| Compound | Case | Functional | Remark | E_a [eV] |
|---|---|---|---|---|
| (001)-(2×1) surface of Si, clean away from the reaction site | reaction Br* + H* → HBr(g) (recombinative desorption) at facing atoms of two dimer rows (Ge-Br and Ge-H), cell cross-section 2.36 nm² parallel to the surface | rev-vdW-DF2//r²SCAN+rVV10 | r2SCAN+rVV10 missed its lab check on barriers; a bare dimer is flat rather than buckled in some state; a state with two lone dangling bonds may have a lower, spin-polarized form; no saddle was found | 1.48 |